Simulation summary

Q: What does PET-MAD-S 1.6 (machine-learned potential) give for YAsSe2Te2 (space group P-6m2) (remark: doubtful: it includes the strain energy of another functional's geometry)?
A: The E_form is -0.62 eV atom⁻¹.